First-principles data

[rev-vdW-DF2 on r2SCAN+rVV10 geometries] single Ga atom on freestanding h-BN monolayer with a 21.8° tilt grain boundary of pentagon-heptagon (5-7) pairs containing N-N bonds (remark: not checked against measurements): crossing barrier from the upper face to the lower face, with the landed adatom as initial state = 2.57 eV, out-of-plane diffusion barrier across the sheet from the bottom side, from the landing site = 2.57 eV
[r2SCAN+rVV10] Pb/1H-WSe₂ free-standing monolayer with two adjacent top-face Se monovacancies (one Pb atom) (remark: not checked against measurements): crossing barrier from the upper face to the lower face, with the landed adatom as initial state = 5.95 eV, out-of-plane diffusion barrier across the sheet from the bottom side, from the landing site = 3.88 eV
[RPBE-D3(0) on r2SCAN+rVV10 geometries] isolated S atom on free-standing pristine single-layer 1H-MoS₂ (remark: r2SCAN+rVV10 missed the one such barrier measured; bonds of the sheet break open; the guest pulls one of the sheet's atoms from its place; the atom probably desorbs more easily than it passes; changing places with one of the sheet's atoms may be far easier; partly strain, at r2SCAN+rVV10's lattice constant): sheet-crossing barrier Eb referenced to the landing site = 5.35 eV
[RPBE on r2SCAN+rVV10 geometries] one Sc atom on free-standing monolayer 1H-MoTe2 with O in place of one Te of the upper face (remark: not checked against measurements; a trap on the path costs more to leave; from below, a trap on the path costs more to leave; the highest hop lies on one face, not in the crossing): crossing barrier from the upper face to the lower face, with the landed adatom as initial state = 1.66 eV, out-of-plane diffusion barrier across the sheet from the bottom side, from the landing site = 0.22 eV
[RPBE-D3(0) on r2SCAN+rVV10 geometries] one Cl atom on freestanding graphene with a di-vacancy (remark: r2SCAN+rVV10 missed the one such barrier measured; bonds of the sheet break open; partly strain, at r2SCAN+rVV10's lattice constant): sheet-crossing barrier Eb referenced to the landing site = 2.35 eV, transition-state energy for permeation relative to the free atom = 1.03 eV, saddle-point energy for passage through the sheet, referenced to ½ Cl₂ = 2.33 eV, energy relative to an adatom on the pristine sheet, at the transition state for passing through = 2.02 eV
[rev-vdW-DF2 on r2SCAN+rVV10 geometries] Zr/1H-WS₂ free-standing monolayer with two adjacent top-face S monovacancies (one Zr atom) (remark: not checked against measurements; from below, a trap on the path costs more to leave): crossing barrier from the upper face to the lower face, with the landed adatom as initial state = 4.74 eV, out-of-plane diffusion barrier across the sheet from the bottom side, from the landing site = 1.40 eV
[HSE06+rVV10 on r2SCAN+rVV10 geometries] single Sc adatom on a free-standing pristine GaSe monolayer (remark: not checked against measurements; a trap on the path costs more to leave): out-of-plane migration barrier through the layer from the landing site = 0.61 eV
[rev-vdW-DF2 on r2SCAN+rVV10 geometries] lone Ca adatom on a suspended h-BN sheet, one layer thick, with a tetravacancy of one N and its three neighbours, its 6 edge atoms each saturated with one H (remark: not checked against measurements): out-of-plane migration barrier through the layer from the landing site = 1.21 eV
[rev-vdW-DF2 on r2SCAN+rVV10 geometries] one S atom on freestanding h-BN monolayer with a Stone–Thrower–Wales defect, the relaxed defect's two sides differ, and one is called the upper (remark: r2SCAN+rVV10 missed the one such barrier measured; bonds of the sheet break open; new bonds form within the sheet; leaves out a step that changes one of the sheet's bonds; the atom heals the defect; only between two bound sites, not for getting free; partly strain, at r2SCAN+rVV10's lattice constant): above-to-below crossing barrier from the landing site = 2.03 eV, penetration barrier from the lower side, relative to the initially adsorbed state = 2.03 eV
[RPBE-D3(0) on r2SCAN+rVV10 geometries] one H atom on free-standing monolayer h-BN with a Stone-Wales defect, the relaxed defect's two sides differ, and one is called the upper (remark: r2SCAN+rVV10 missed the one such barrier measured; the atom heals the defect; the atom probably desorbs more easily than it passes; partly strain, at r2SCAN+rVV10's lattice constant): above-to-below crossing barrier from the landing site = 1.39 eV, penetration barrier from the lower side, relative to the initially adsorbed state = 1.66 eV
[RPBE on r2SCAN+rVV10 geometries] one Ga atom on free-standing monolayer 1H-WS2 with two neighbouring empty S columns (remark: not checked against measurements): out-of-plane migration barrier through the layer from the landing site = 2.53 eV
[HSE06+rVV10 on r2SCAN+rVV10 geometries] Re adatom on a free-standing 1T-PtS₂ monolayer containing a single top-layer S vacancy (remark: not checked against measurements; the saddle is unconfirmed; a trap on the path costs more to leave; from below, a trap on the path costs more to leave): crossing barrier from the upper face to the lower face, with the landed adatom as initial state = 4.18 eV, out-of-plane diffusion barrier across the sheet from the bottom side, from the landing site = 1.14 eV
[r2SCAN+rVV10] one tantalum atom on free-standing monolayer 1H-MoSe₂ with a vacancy of one molybdenum and three of its selenium neighbours (cut from the upper face) (remark: not checked against measurements; a trap on the path costs more to leave; leaving the opening costs more): crossing barrier from the upper face to the lower face, with the landed adatom as initial state = 0.96 eV, out-of-plane diffusion barrier across the sheet from the bottom side, from the landing site = 1.18 eV
[r2SCAN+rVV10] one C atom on free-standing monolayer h-BN with a four-atom hole (one N and its three neighbours) whose 6 rim atoms each carry one H (remark: r2SCAN+rVV10 missed the one such barrier measured; the atom falls into the opening, which then holds it; a hop in from further out wasn't calculated; leaving the opening costs more): sheet-crossing barrier Eb referenced to the landing site = 0.00 eV
[RPBE on r2SCAN+rVV10 geometries] one Pt adatom on free-standing monolayer 1H-MoS₂ with two S vacancies, one per face at the closest possible separation, under 4% biaxial tensile strain (remark: not checked against measurements; may not be converged; leaving the opening costs more): out-of-plane migration barrier through the layer from the landing site = 0.73 eV
[RPBE-D3(0) on r2SCAN+rVV10 geometries] one F atom on free-standing graphene with a divacancy rebuilt as three pentagons and three heptagons (remark: r2SCAN+rVV10 missed the one such barrier measured; bonds of the sheet break open; the atom probably desorbs more easily than it passes; partly strain, at r2SCAN+rVV10's lattice constant): sheet-crossing barrier Eb referenced to the landing site = 4.90 eV
[r2SCAN+rVV10] one Cd atom on free-standing monolayer 1T-PtSe2 with one Pt vacancy (remark: not checked against measurements; may not be converged; a trap on the path costs more to leave; from below, a trap on the path costs more to leave; leaving the opening costs more): out-of-plane diffusion barrier across the sheet from the bottom side, from the landing site = 0.84 eV
[HSE06+rVV10 on r2SCAN+rVV10 geometries] Nb adatom on freestanding 1T-PtSe₂ (monolayer) with an isolated Pt vacancy (remark: not checked against measurements; may not be converged; a trap on the path costs more to leave; from below, a trap on the path costs more to leave): crossing barrier from the upper face to the lower face, with the landed adatom as initial state = 0.52 eV, out-of-plane diffusion barrier across the sheet from the bottom side, from the landing site = 4.40 eV
[r2SCAN+rVV10] one Mo atom on free-standing monolayer 1H-MoS2 with two neighbouring empty S columns (remark: not checked against measurements; a trap on the path costs more to leave; leaving the opening costs more): out-of-plane migration barrier through the layer from the landing site = 1.46 eV
[r2SCAN+rVV10] V single atom on defective free-standing 1H-WS₂ monolayer with a four-atom vacancy (1 W + 3 neighbouring S) cut from the upper side (remark: not checked against measurements; the atom falls into the opening, which then holds it; a hop in from further out wasn't calculated; leaving the opening costs more): crossing barrier from the upper face to the lower face, with the landed adatom as initial state = 0.00 eV, out-of-plane diffusion barrier across the sheet from the bottom side, from the landing site = 0.00 eV
[RPBE on r2SCAN+rVV10 geometries] single Cr atom on suspended pristine single-layer 1H-WSe₂, 2% biaxial tension applied (remark: not checked against measurements; assumes that the spin changes freely): out-of-plane migration barrier through the layer from the landing site = 1.18 eV
[rev-vdW-DF2 on r2SCAN+rVV10 geometries] one Ca atom on a perfect, vacancy-free 1T-ZrS₂ ML sheet (freestanding) (remark: not checked against measurements; may not be converged; assumes that the spin changes freely): out-of-plane migration barrier through the layer from the landing site = 4.37 eV
[RPBE on r2SCAN+rVV10 geometries] one Nb atom on free-standing graphene with a divacancy whose 4 rim atoms are replaced by N and O in turn (remark: not checked against measurements; a trap on the path costs more to leave; leaving the opening costs more): out-of-plane migration barrier through the layer from the landing site = 0.55 eV
[RPBE on r2SCAN+rVV10 geometries] one Fe atom on a free-standing 1H-MoSe₂ sheet missing one complete MoSe_6 trigonal prism (remark: not checked against measurements; the empty opening is metastable; a trap on the path costs more to leave; assumes that the spin changes freely; leaving the opening costs more): out-of-plane migration barrier through the layer from the landing site = 0.09 eV
[RPBE on r2SCAN+rVV10 geometries] single Sr atom on free-standing ML 1H-MoS₂ with a pair of nearest-neighbour vacant S columns (remark: not checked against measurements; assumes that the spin changes freely): out-of-plane migration barrier through the layer from the landing site = 5.10 eV
[rev-vdW-DF2 on r2SCAN+rVV10 geometries] Ca/1H-WS₂ free-standing monolayer with two adjacent top-face S monovacancies (one Ca atom) (remark: not checked against measurements): crossing barrier from the upper face to the lower face, with the landed adatom as initial state = 6.98 eV, out-of-plane diffusion barrier across the sheet from the bottom side, from the landing site = 7.19 eV
[rev-vdW-DF2 on r2SCAN+rVV10 geometries] one Ga atom on free-standing monolayer 1T-PtSe2 with one Pt vacancy (remark: not checked against measurements; a trap on the path costs more to leave; from below, a trap on the path costs more to leave; leaving the opening costs more): crossing barrier from the upper face to the lower face, with the landed adatom as initial state = 0.02 eV, out-of-plane diffusion barrier across the sheet from the bottom side, from the landing site = 1.13 eV
[rev-vdW-DF2 on r2SCAN+rVV10 geometries] one Na adatom on free-standing monolayer 1H-MoS₂ with two S vacancies, one per face at the closest possible separation, under 6% biaxial tensile strain (remark: not checked against measurements; the highest hop lies on one face, not in the crossing): out-of-plane migration barrier through the layer from the landing site = 1.65 eV
[RPBE on r2SCAN+rVV10 geometries] single Re atom on S-deficient freestanding monolayer 1T-ZrS₂, with a closest pair of S atoms removed from the top and bottom surfaces (remark: not checked against measurements; the empty opening is metastable): out-of-plane migration barrier through the layer from the landing site = 1.29 eV
[rev-vdW-DF2 on r2SCAN+rVV10 geometries] Cd/1H-WS₂ free-standing monolayer with two adjacent top-face S monovacancies (one Cd atom) (remark: not checked against measurements; assumes that the spin changes freely): crossing barrier from the upper face to the lower face, with the landed adatom as initial state = 5.60 eV, out-of-plane diffusion barrier across the sheet from the bottom side, from the landing site = 5.87 eV
[HSE06+rVV10 on r2SCAN+rVV10 geometries] one Nb adatom on free-standing monolayer 1H-MoS₂ with one Mo replaced by Re (remark: not checked against measurements; assumes that the spin changes freely): out-of-plane migration barrier through the layer from the landing site = 0.49 eV
[rev-vdW-DF2 on r2SCAN+rVV10 geometries] single scandium atom on free-standing graphene with a V2(555-777) defect (remark: not checked against measurements): out-of-plane migration barrier through the layer from the landing site = 5.02 eV